MoPt6Ni5 (space group Cmmm), neutral platinum antisite on the nickel site (site 3 of 3), supercell of 36 atoms | GAM | electronic density of states near the Fermi level (within about 0.4 eV): 1.183 states/eV per atom | spin polarization P close to the Fermi level: -40.39 % | net spin magnetisation per cell: 9.798 Bohr magnetons | largest local spin magnetic moment μ_spin: 0.748 Bohr magnetons
Nb2In (space group I4/mmm) | TM | electronic density of states near the Fermi level (within about 0.4 eV): 0.882 states/eV per atom
KCdAs (space group P4/nmm), (100) surface plane, t_film = 4.5 Å | DFT-HSE06 | E_surf: 0.35 J m-2
Ni7In3 (space group C2/m), (010) surface plane, t_film = 5.7 Å | DFT-PBEsol | workfunction: 4.57 eV
Mg2ZnSnSe4 (space group I-42m) | DFT-PBEsol | orientationally averaged effective hole mass (harmonic average): 0.665 m₀ | elastic stiffness coefficient c11: 63.31 GPa | elastic stiffness coefficient c12: 43.68 GPa | elastic stiffness coefficient c13: 42.26 GPa | elastic stiffness coefficient c33: 43.59 GPa | elastic stiffness coefficient c44: 3.01 GPa
K2AuSb (space group Cmcm), germanium atom occupying an antimony lattice site, 1 in every 8 substituted | DD-r2SCANH (remark: doubtful) | calculated maximum bandgap in the neighbourhood of the Fermi energy: 1.219 eV
W2Mo13 (space group P-1), (010) surface plane, t_film = 12.8 Å | DFT-PBEsol (remark: doubtful: a label or description may not fit the structure that was computed) | electronic density of states near the Fermi level (within about 0.2 eV): 0.717 states/eV per atom
Hg3Zn2Se5 (space group Cm), Li substituting for Hg (site 2 of 3), 1 in 9 | DFT-HSE06 (remark: doubtful: it includes the strain energy of another functional's geometry) | substitutional energy: -0.65 eV
Ti4CuBi2 (space group C2/c) | DFT-r2SCAN | electronic density of states near the Fermi level (within about 0.4 eV): 1.152 states/eV per atom
CdGa4P4S (space group Cm), titanium atom occupying a gallium lattice site (site 2 of 4), 1 in every 12 substituted | PBEsol+SOC | net spin magnetisation per cell: 1 Bohr magnetons | largest local spin magnetic moment μ_spin: 0.684 Bohr magnetons | max. abs. orbital moment on a single atom: 0.013 Bohr magnetons
ordered NbNiGe0.5Si0.5 (space group Pmc21), (010) surface plane, t_film = 14.2 Å | DFT (LDA) | workfunction: 4.35 eV
LuPtAs (space group P63/mmc), nickel atom occupying a platinum lattice site, 1 in every 12 substituted | DFT-r2SCAN | substitutional energy: 0.55 eV
TaMo3S4Se4 (space group Pm) | r2SCAN+SOC | electronic density of states near the Fermi level (within about 0.4 eV): 0.277 states/eV per atom
Y2Pt6P (space group C2/m), neutral interstitial platinum, 36-atom cell, chemical potentials of the pure elements | optB88-vdW (remark: doubtful: it includes the strain energy of another functional's geometry) | formation enthalpy: 2.86 eV
TaNb4Ga3 (space group C2/c), neutral Nb vacancy, 32-atom cell, from the pure elements | optB88-vdW (remark: doubtful: it includes the strain energy of another functional's geometry) | formation enthalpy: 2.61 eV
Ti2MoAlC2 (space group P63mc), indium atom occupying an aluminum lattice site, 1 in every 8 substituted | PET-OMat-S (machine-learned potential) | substitutional energy: 0.59 eV
LaPd2Ge (space group Pnma), copper atom occupying a palladium lattice site, 1 in every 16 substituted | DFT-r2SCAN | substitutional energy: 1.08 eV
C15 NbCr2 (space group Fd-3m), Cd substituting for Cr, 1 in 16 | r2SCAN+rVV10 (remark: doubtful: it includes the strain energy of another functional's geometry) | substitutional energy: 1.61 eV
ordered ScSbSe1.5S1.5 (space group Pm) | BEEF-vdW | volume per atom: 26.8 A^3/atom
NbCo4Al (space group F-43m), zinc atom occupying an aluminum lattice site, 1 in every 4 substituted | MS0 (remark: doubtful: it includes the strain energy of another functional's geometry) | substitutional energy: 0.82 eV
Ca2MgRh4As3 (space group P-4m2), bismuth atom occupying an arsenic lattice site (4-fold site), 1 in every 12 substituted | DFT-r2SCAN | unit-cell edge length a: 4.072 Å | unit-cell edge length c: 10.89 Å | mean distance between the dopant and its 4 nearest neighbours: 2.981 Å | lattice volume change on a per-atom basis: 1.365 %
GaAlBAs3 (space group Cm), (010) surface plane, t_film = 3.8 Å | DFT-r2SCAN | electron affinity χ: 3.63 eV
In2CuAu3Sn3 (space group P3m1) | DFT-HSE06 | calculated bandgap: 0.00 eV
Pt5Cu4 (space group I4/mmm), (110) surface plane, t_film = 11.4 Å | MGGAC | electronic density of states near the Fermi level (within about 0.2 eV): 0.800 states/eV per atom